Simulation summary

amorphous SiO2 with 4.1 OH per nm², reaction [CH3O3S]* + Ru(tmm)(CO)3 → [CH3O3S]Ru(tmm)(CO)2* + CO (Ru(tmm)(CO)3 = tricarbonyl(trimethylenemethane)ruthenium) at a full inhibitor layer of methanesulfonic acid (bound by MeSO3H + OH* → CH3SO3* + H2O; 3.4 per nm²), 1.45 nm² cell | ωB97M-V//r2SCAN+rVV10 (remark: not checked against measurements; one patch of a glass that a learned potential made; the slab has a lower form) | energy change of reaction from isolated reactants to adsorbed products 1.06 eV | ΔE_rxn (separated reactants → separated products) 1.15 eV
reaction CHCHCHC(CH)CHC* + O* → CCHCHC(CH)CHC* + OH* on the Ru(0001) surface | optB88-vdW//rev-vdW-DF2 (remark: not checked against measurements) | energy of reaction with all species adsorbed separately 0.38 eV
reaction Mo(OH)Cl4* + H* → MoCl4* + H2O* on the Mo(321) surface | r2SCAN+rVV10//rev-vdW-DF2 (remark: this method puts whole depositions too far uphill) | energy of reaction with all species adsorbed separately 0.97 eV
amorphous Si3N4 with surface densities of 4.3 NH2 and 4.3 NH per nm², reaction N-H* + Ru(EtCp)(NC4H4) → N-Ru(NC4H4)* + EtCpH (Ru(EtCp)(NC4H4) = (ethylcyclopentadienyl)(pyrrolyl)ruthenium), cell footprint 1.16 nm² | ωB97M-V//r2SCAN+rVV10 (remark: not checked against measurements; its edge-sharing tetrahedra may be unusually reactive; one patch of a glass that a learned potential made; the slab has a lower form) | energy change of reaction from isolated reactants to adsorbed products 1.22 eV
reaction Cu(hfac)(vtms)* + O* → Cu(CF3C(O)CC(CF3)O)(vtms)* + OH* on Cu(111), hfac: hexafluoroacetylacetonate, vtms: vinyltrimethylsilane, SiC5H12 | RPBE//rev-vdW-DF2 (remark: this method puts whole depositions too far uphill) | energy of reaction with all species adsorbed separately 0.24 eV
hydrogenated amorphous silicon carbonitride (a-SiCN:H, 39 at.% H, Si36N22C28H54 cell), reaction Si-CH3 + HCl → Si-Cl + CH4 of one molecule with one Si-CH3 bond, at one 1.87 Å bond picked for a low transition state and for a low product, with the attacked Si bonded to 2 N and 2 C, and the leaving C to 3 H and 1 Si at angles of 110°, 111° and 113° to the bond | PBE0-D3(BJ) on r2SCAN+rVV10 geometries (remark: the same calculation in r2SCAN+rVV10 missed its lab check on reaction energies; the glass is a bond-switching model) | final-state energy relative to the free reactant molecule and pristine glass (by-product in the gas phase, negative if exoergic) -1.30 eV
C–O cleavage step CO(ad) → C(ad) + O(ad) on Rh(211) initially covered with 7.5 × 10¹⁴ O atoms per cm², 1.07 nm² of surface per periodic cell | r2SCAN+rVV10//rev-vdW-DF2 (remark: not checked against measurements; the layer rearranges into a higher form than its reference, and a lower one may exist; the slab's lower magnetic state isn't used) | energy of reaction with all species adsorbed separately 1.37 eV
bare W(110) slab, reaction C7H5O* + H2 → benzaldehyde + H* at a full inhibitor layer of benzaldehyde (bound by benzaldehyde → C7H5O* + ½ H2; 2.0 per nm²), cell footprint 1.48 nm² | r2SCAN+rVV10 (remark: this method missed its lab check on layers' densities and losses) | energy change of reaction from isolated reactants to adsorbed products -1.20 eV | ΔE_rxn (separated reactants → separated products) 3.59 eV | ΔE_des (gaseous product) 4.79 eV
Si(111), with one H on each top Si atom, etch step (*Si)SiH2Cl → *SiH + SiHCl(g) (SiHCl leaving), 1.15 nm² cell | ωB97M-V//r2SCAN+rVV10 with a CCSD(T) cluster correction (remark: r2SCAN+rVV10 missed its lab check on desorption) | energy change of reaction through to fully separated products 2.37 eV
step TiF4* + H* → TiF3* + HF* on Al3Ti(110) with Al termination | rev-vdW-DF2 (remark: this method puts whole depositions too far uphill) | energy of reaction with all species adsorbed separately 2.24 eV
the reaction CN* → C* + N* on Al/Rh-terminated RhAl(110) | RPBE//rev-vdW-DF2 (remark: not checked against measurements) | energy of reaction with all species adsorbed separately 1.95 eV
reaction CHCH(CH)O* + O* → CHCH(C)O* + OH* on the Ir(211) surface | optB88-vdW//rev-vdW-DF2 (remark: not checked against measurements) | energy of reaction with all species adsorbed separately 0.32 eV